DFT results

transition-state theory on r2SCAN+rVV10 gives bis(cyclopentadienyl)cobalt adsorbed on amorphous HfO₂ surface with an OH density of 6.7 nm⁻² (1.19 nm² cell) (remark: not checked against measurements; one patch of a glass that a learned potential made) an Arrhenius activation energy Ea,des for desorption of the intact molecule, T = 250 °C of 0.93 eV, a log₁₀ of the Arrhenius prefactor for desorption of the intact molecule, in s⁻¹, at 250 °C of 16.9, a log10 of the first-order rate constant for molecular desorption in s⁻¹ at 150 °C of 5.9, a log10 of the first-order rate constant for molecular desorption in s⁻¹ at 250 °C of 8.0, a log10 of the first-order rate constant for molecular desorption in s⁻¹ at 350 °C of 9.4 and a log10 of the first-order rate constant for molecular desorption in s⁻¹ at 450 °C of 10.4.

transition-state theory on optB88-vdW//r2SCAN+rVV10 predicts that the reaction W(CO)6 → W(CO)5* + CO* at a full inhibitor layer of aniline (bound by aniline → C6H6N* + ½ H2; 2.7 per nm²), less one molecule per cell, on bare W(110) (1.48 nm² cell, gas at 10 Pa) (remark: not checked against measurements; from a constrained structure, not a true saddle; other bonds change too; the top may be a constrained point on the way into the layer; with estimated vibrations) has a log10 of the rate constant of the reverse reaction in s⁻¹ at 250 °C of -13.9.

optB88-vdW//r2SCAN+rVV10 gives the reaction Mo(cht)(CO)3 → C10H7MoO3* + H* (by C-H scission, on the surface's metal atoms; Mo(cht)(CO)3 = tricarbonyl(cycloheptatriene)molybdenum) at a full inhibitor layer of ethanol (bound by EtOH → C2H5O* + ½ H2; 6.7 per nm²), less one molecule per cell, on clean TiN(100) (1.78 nm² cell) (remark: not checked against measurements) a TS energy relative to separated reactants of 1.70 eV, an ETS − EIS, with the adsorbed state as initial state (IS) of 2.52 eV and a transition-state energy difference between the inhibited and uninhibited surfaces (inhibited − uninhibited, each at its best site) of 2.15 eV.

transition-state theory on optB88-vdW//r2SCAN+rVV10 gives TiBr4 adsorbed on a full inhibitor layer of aniline (bound by aniline → C6H6N* + ½ H2; 5.4 per nm²), less one molecule per cell, on clean Cu(111) surface (1.48 nm² cell, gas at 10 Pa) (remark: not checked against measurements; with estimated vibrations) a log10 of the equilibrium fractional coverage by the intact molecule at 400 °C, ignoring reactions of -9.4.

RPBE//r2SCAN+rVV10 predicts that the reaction Ru(EtCp)2 → C14H17Ru* + H* (by C-H scission; Ru(EtCp)2 = bis(ethylcyclopentadienyl)ruthenium) on clean Ru(101̄0) surface (0.92 nm² cell) (remark: not checked against measurements; its electronic state is in doubt; r2SCAN+rVV10's magnetism here may be an artefact) has a reaction energy from the separated reactants to the adsorbed products of -0.52 eV.

transition-state theory on optB88-vdW//r2SCAN+rVV10 gives the reaction O-[C3H9Si]* + Si(OH)(OtBu)3 → O-Si(OtBu)3* + [C3H9Si]OH (Si(OH)(OtBu)3 = tris(tert-butoxy)(hydroxy)silane) at a full inhibitor layer of (dimethylamino)trimethylsilane (bound by SiMe3(NMe2) + H* → SiC3H9* + C2H7N; 0.7 per nm²) on methylated amorphous SiO2 (a model of SiOCH), with 2.8 Si-CH3 and 1.4 OH per nm² (1.45 nm² cell, gas at 10 Pa) (remark: not checked against measurements; a higher saddle may lie on the way; from a constrained structure, not a true saddle; one patch of a glass that a learned potential made; the slab may have a lower form; with estimated vibrations) a common logarithm of the forward reaction rate coefficient (per second, from the adsorbed state) at 250 °C of -19.6.